First-principles data

compound  space group  case  theory  remark  result
wurtzite cadmium(II) selenide  #186  Ti dopant on a Cd site  r²SCAN+rVV10  the spin is unsure  unpaired electron count at charge +2 0.0; unpaired electron count at charge +1 1; unpaired electron count at charge 0 2; Ti site-projected magnetic moment inside the PAW augmentation sphere, defect charge +1 0.91 μ_B; Ti site-projected magnetic moment inside the PAW augmentation sphere, defect charge 0 1.59 μ_B
rhombohedral aluminum trifluoride  -  As dopant on a F site  r2SCAN  -  unpaired electron count at charge +4 0.0; unpaired electron count at charge +3 1; unpaired electron count at charge +2 0.0; unpaired electron count at charge +1 1; unpaired electron count at charge 0 0.0; unpaired electron count at charge -1 1
gallium mononitride  -  interstitial Mn  r2SCAN  a lower state may be missing  unpaired electron count at charge +3 4; unpaired electron count at charge +2 5; unpaired electron count at charge +1 4; unpaired electron count at charge 0 3; Mn site-projected magnetic moment inside the PAW augmentation sphere, defect charge +3 3.48 μ_B; Mn site-projected magnetic moment inside the PAW augmentation sphere, defect charge +2 4.09 μ_B
C  Fd-3m  Y on C's site  r2SCAN  -  unpaired electron count at charge +2 1; unpaired electron count at charge +1 0.0; unpaired electron count at charge 0 1; unpaired electron count at charge -1 0.0; Y site-projected magnetic moment inside the PAW augmentation sphere, defect charge +2 0.19 μ_B; Y site-projected magnetic moment inside the PAW augmentation sphere, defect charge 0 0.34 μ_B
cubic ordered In0.75Al0.25As  #215  Mo dopant on an Al site, ordered phase of the alloy  r²SCAN+rVV10  the spin is unsure  unpaired electron count at charge +1 2; Mo site-projected magnetic moment inside the PAW augmentation sphere, defect charge +1 1.64 μ_B
YAG (yttrium aluminium garnet)  -  W dopant on an Y site  r2SCAN  the spin is unsure  unpaired electron count at charge +3 0.0; unpaired electron count at charge +2 1; unpaired electron count at charge +1 2; unpaired electron count at charge 0 1; unpaired electron count at charge -1 0.0; W site-projected magnetic moment inside the PAW augmentation sphere, defect charge +2 0.92 μ_B
tetragonal ordered Ge0.25Si0.75  #115  Ca dopant on a Ge site, ordered phase of the alloy  r2SCAN  -  unpaired electron count at charge +1 1; unpaired electron count at charge 0 0.0; unpaired electron count at charge -1 1; unpaired electron count at charge -2 0.0
Zn2SnO4  P4122  Ag on Sn's site  r2SCAN  the spin is unsure  unpaired electron count at charge +1 0.0; unpaired electron count at charge 0 1; unpaired electron count at charge -1 2; unpaired electron count at charge -2 1; Ag site-projected magnetic moment inside the PAW augmentation sphere, defect charge 0 0.29 μ_B; Ag site-projected magnetic moment inside the PAW augmentation sphere, defect charge -1 0.71 μ_B
fluorite calcium difluoride  -  As dopant on a Ca site  r2SCAN  -  unpaired electron count at charge -4 1
α-GeTe  R3m  interstitial Ti  r²SCAN+rVV10  the spin is unsure; a lower state may be missing  unpaired electron count at charge +4 0.0; unpaired electron count at charge +3 1; Ti site-projected magnetic moment inside the PAW augmentation sphere, defect charge +3 0.65 μ_B
tetragonal perovskite barium titanium oxide  -  Y dopant on a Ti site  r2SCAN  the perfect host is probably unstable at 0 K  unpaired electron count at charge 0 1; unpaired electron count at charge -1 0.0
monoclinic ordered Ga0.125Al0.875N  #8  Cl dopant on a N site, chemically ordered alloy, 4b position with a first shell of 3 Al and 1 Ga at a mean radius of 1.90 Å  r2SCAN  a lower state may be missing  unpaired electron count at charge +2 0.0; unpaired electron count at charge 0 0.0
2H-molybdenum(IV) selenide  -  interstitial H  r²SCAN+rVV10  -  unpaired electron count at charge +1 0.0; unpaired electron count at charge 0 1; unpaired electron count at charge -1 0.0; H site-projected magnetic moment inside the PAW augmentation sphere, defect charge 0 -0.01 μ_B
zinc-blende AlAs  F-43m  interstitial Pd  r2SCAN  the spin is unsure; a lower state may be missing  unpaired electron count at charge +1 1; unpaired electron count at charge 0 0.0; Pd site-projected magnetic moment inside the PAW augmentation sphere, defect charge +1 0.33 μ_B
aluminium nitride  -  Ge dopant on an Al site  r2SCAN  -  unpaired electron count at charge +1 0.0; unpaired electron count at charge 0 1; unpaired electron count at charge -1 0.0
alpha-tin(II) oxide  #129  Hf dopant on a Sn site  r²SCAN+rVV10  the spin is unsure  unpaired electron count at charge +1 1; Hf site-projected magnetic moment inside the PAW augmentation sphere, defect charge +1 0.30 μ_B
C-type yttrium(III) oxide  -  interstitial Zn  r2SCAN  the spin is unsure; a lower state may be missing  unpaired electron count at charge +2 0.0; unpaired electron count at charge 0 0.0; unpaired electron count at charge -1 1; Zn site-projected magnetic moment inside the PAW augmentation sphere, defect charge -1 0.12 μ_B
rhombohedral IGZO  #160  Mn dopant on a Zn site  r2SCAN  -  unpaired electron count at charge +3 2; unpaired electron count at charge +2 3; unpaired electron count at charge +1 4; unpaired electron count at charge 0 5; Mn site-projected magnetic moment inside the PAW augmentation sphere, defect charge +3 1.92 μ_B; Mn site-projected magnetic moment inside the PAW augmentation sphere, defect charge +2 2.81 μ_B
2H-tungsten(IV) selenide  -  Ni dopant on a W site  r²SCAN+rVV10  -  unpaired electron count at charge +1 1; unpaired electron count at charge -1 1; Ni site-projected magnetic moment inside the PAW augmentation sphere, defect charge +1 0.07 μ_B; Ni site-projected magnetic moment inside the PAW augmentation sphere, defect charge -1 0.06 μ_B
alpha-gallia  #167  Ni dopant on a Ga site  r2SCAN  -  unpaired electron count at charge +1 0.0; unpaired electron count at charge 0 1; unpaired electron count at charge -1 2; Ni site-projected magnetic moment inside the PAW augmentation sphere, defect charge 0 0.89 μ_B; Ni site-projected magnetic moment inside the PAW augmentation sphere, defect charge -1 1.66 μ_B
2H-molybdenum(IV) sulfide  #194  Bi dopant on a S site  r²SCAN+rVV10  -  unpaired electron count at charge 0 1; unpaired electron count at charge -1 0.0; Bi site-projected magnetic moment inside the PAW augmentation sphere, defect charge 0 0.17 μ_B
rhombohedral antimony tritelluride  -  C dopant on a Sb site  r²SCAN+rVV10  -  unpaired electron count at charge +1 0.0; unpaired electron count at charge 0 1; unpaired electron count at charge -1 0.0; C site-projected magnetic moment inside the PAW augmentation sphere, defect charge 0 0.16 μ_B
α-arsenic(III) telluride  -  S dopant on a Te site, at the 4i position with 3 As nearest neighbours at 2.82 Å on average  r²SCAN+rVV10  -  unpaired electron count at charge 0 0.0; unpaired electron count at charge -2 0.0
orthorhombic hafnium dioxide  #29  Pd dopant on a Hf site  r2SCAN  the spin is unsure  unpaired electron count at charge +2 0.0; unpaired electron count at charge +1 1; unpaired electron count at charge 0 0.0; unpaired electron count at charge -1 1; unpaired electron count at charge -3 1; unpaired electron count at charge -4 0.0